First-principles data

GaAl5As3Sb3 (P3m1) / r2SCAN+rVV10 / computed largest energy gap near the Fermi level: 0.321 eV / computed energy gap between occupied and unoccupied states: 0.321 eV